Q: What does HSE06 hybrid DFT give for ordered Cd0.8Hg0.2S0.6Te0.4 (Cm)?
A: The theoretical largest eigenvalue gap in the neighborhood of the Fermi level is 0.356 eV and the theoretical energy gap between occupied and unoccupied states is 0.356 eV.

Task: estimate the SevenNet-l3i5 (machine-learned potential) result for a boron dopant on a silicon site in wurtzite-stannite Cu2ZnSiSe4 (1 in 4).
Answer: substitution energy 1.10 eV

Q: What does r2SCAN meta-GGA give for a nickel dopant on a rhodium site in RuRhAl2 (Fm-3m) (1 in 8)?
A: The unit-cell parameter a is 5.939 Å, the average nearest-neighbor distance at the 8-coordinate dopant site is 2.573 Å and the change in average atomic volume is -0.643 %.

Task: estimate the GGA-PBEsol result for NbMoCo5Pt (P1).
Answer: mass density 11.70 g/cc, average nearest-neighbor distance 2.482 Å, unit-cell parameter a 6.609 Å, unit-cell edge length b 6.611 Å, unit-cell parameter c 6.682 Å and avg. distance from Nb to its 12 NNs 2.600 Å

Task: estimate the DFT-LDA result for Al substituting for In (site 5 of 5) in In5GaNAs5 (P1) (1 in 10).
Answer: theoretical energy gap between occupied and unoccupied states 0.000 eV

Q: What does r2SCAN meta-GGA give for a substitutional sodium dopant in body-centered cubic Au (1 in 32)?
A: The unit-cell parameter a is 3.282 Å, the average nearest-neighbor distance at the 8-coordinate dopant site is 2.875 Å and the change in average atomic volume is 0.341 %.

Q: What does r²SCAN+D3(BJ)+SOC give for the (0001) Ag3In surface (P63/mmc) (9.5 Å film)?
A: The surface energy is 1.09 J/m2.

Task: estimate the r2SCAN meta-GGA result for Be substituting for Fe in hcp Fe (P63/mmc) (1 in 36) (remark: doubtful: the cells may be in different spin or electronic states, so their differences needn't come from the stated change).
Answer: substitution energy -17.25 eV